Simulation summary

We ran PBE+D3(BJ) on HfZrS<sub>3</sub>Te (space group P3m1, trigonal) and found that its C33 is 46.03 GPa, its C44 is 12.80 GPa and its isotropic Poisson ratio (VRH) is 0.223.
When InGaSeTe (space group R3m, rhombohedral) is calculated with PBE+D3(BJ), the C33 is 36.54 GPa, the C44 is 12.86 GPa and the isotropic Poisson ratio (VRH) is 0.244.
When SnGe<sub>2</sub>SeTe<sub>2</sub> (space group P3m1, trigonal) is calculated with PBEsol, the C33 is 53.79 GPa, the C44 is 36.35 GPa, the isotropic Poisson ratio (VRH) is 0.234, the longitudinal sound velocity v<sub>l</sub> (polycrystalline) is 3.612 km s⁻¹, the polycrystalline transverse sound velocity is 2.128 km s⁻¹ and the Debye characteristic temperature from elastic data is 236.8 K.
We ran PBEsol on Ti<sub>12</sub>In<sub>2</sub>GaSn (space group P-6m2, hexagonal) and found that its C33 is 236.4 GPa, its C44 is 41.65 GPa and its highest Gamma-point phonon wavenumber of the calculated cell is 276.2 cm-1.
We ran LDA on MoGeSi (space group I4mm, tetragonal) and found that its C33 is 437.5 GPa and its C44 is 177.9 GPa.
When TiTaNbC<sub>3</sub> (space group P3m1, trigonal) is calculated with LDA, the C33 is 567.8 GPa and the C44 is 252.7 GPa.
When Mg<sub>4</sub>Ti<sub>2</sub>SiGeO<sub>12</sub> (space group R3, rhombohedral) is calculated with PBE, the C33 is 273.9 GPa, the C44 is 75.29 GPa and the highest Gamma-point phonon wavenumber of the calculated cell is 757.4 cm-1.
We ran rVV10 on Sn3GeI8 (space group R-3m) and found that its C33 is 25.00 GPa, its C44 is 5.64 GPa, its highest Gamma-point phonon wavenumber of the calculated cell is 138.5 cm-1, its energy relative to the composition-weighted average of GeI<sub>2</sub> and SnI<sub>2</sub> in their R-3m forms is 4.808 meV per atom and its isotropic Poisson ratio (VRH) is 0.319.
In the lab, HfB2 (P6/mmm) shows a Poisson's ratio of 0.12 (298 K) and a Debye temperature of 550 K. We ran PBEsol on hexagonal HfB<sub>2</sub> and found that its C33 is 460.9 GPa, its C44 is 272.6 GPa, its isotropic Poisson ratio (VRH) is 0.136, its longitudinal sound velocity v<sub>l</sub> (polycrystalline) is 7.242 km s⁻¹, its polycrystalline transverse sound velocity is 4.699 km s⁻¹ and its Debye characteristic temperature from elastic data is 718.7 K.
When HfZrGeTiO<sub>8</sub> (space group I-4, tetragonal) is calculated with PBEsol, the C33 is 328.2 GPa, the C44 is 38.07 GPa and the highest Gamma-point phonon wavenumber of the calculated cell is 768.1 cm-1.
We ran PBE on YCuCoP2 (space group I-4m2) and found that its C33 is 206.5 GPa and its C44 is 88.42 GPa.
We ran r²SCAN on CdZn<sub>5</sub>S<sub>3</sub>O<sub>3</sub> (space group P3m1, trigonal) and found that its C33 is 169.2 GPa, its C44 is 19.74 GPa, its highest Gamma-point phonon wavenumber of the calculated cell is 550.8 cm-1, its isotropic Poisson ratio (VRH) is 0.367, its longitudinal sound velocity v<sub>l</sub> (polycrystalline) is 5.188 km s⁻¹ and its polycrystalline transverse sound velocity is 2.381 km s⁻¹.